First-principles data

* Mo3SSe5 (No. 8), +1.5% biaxial strain in the (001) plane, other dimensions held: HSE06+D3(BJ) calculated lowest direct band-gap energy E_dir 1.845 eV
* SiC2N4 (No. 224), +1% biaxial strain in the (001) plane: DSH (remark: doubtful: the step to a band edge, which was taken from another method's bands, may not hold here) calculated lowest direct band-gap energy E_dir 7.433 eV
* C13H16Ru (No. 19), at 4 GPa: HISS calculated lowest direct band-gap energy E_dir 4.541 eV
* Cd4Zn4Se7Te (No. 25), +4.5% shear strain between [001] and [100]: HSE calculated lowest direct band-gap energy E_dir 1.564 eV, elastic strain energy 4.853 meV atom⁻¹, shearing stress (τ) 1.286 GPa
* Sn3Mg2Se2Te3 (No. 71), +0.75% biaxial strain in the (001) plane: HSE calculated lowest direct band-gap energy E_dir 0.781 eV, elastic strain energy 0.943 meV atom⁻¹, direction-averaged in-plane stress σip (positive for tension) 0.724 GPa
* Sn4Pb2S3Te3 (No. 156): PBEsol0 (remark: doubtful) calculated lowest direct band-gap energy E_dir 0.803 eV
* PbGe2Se2Te (No. 156): GGA-PBEsol calculated lowest direct band-gap energy E_dir 0.245 eV
* lithium lanthanum niobium oxide (LiLa2NbO6) (No. 14), +1.2% biaxial strain in the (001) plane: HSE calculated lowest direct band-gap energy E_dir 5.225 eV, elastic strain energy 1.505 meV atom⁻¹, direction-averaged in-plane stress σip (positive for tension) 1.740 GPa
* zirconium silicate (ZrSiO4) (No. 65): QSGW calculated lowest direct band-gap energy E_dir 4.443 eV
* lutetium niobate (LuNbO4) (No. 141): LDA calculated lowest direct band-gap energy E_dir 3.958 eV
* La4PdO7 (C2/m), -4.5% uniaxial strain along [100], other dimensions held: HSE calculated lowest direct band-gap energy E_dir 2.474 eV
* Ga2ScAl3N4P2 (No. 8), +2% biaxial strain in the (001) plane: HSE calculated lowest direct band-gap energy E_dir 0.819 eV, elastic strain energy 8.116 meV atom⁻¹, direction-averaged in-plane stress σip (positive for tension) 4.313 GPa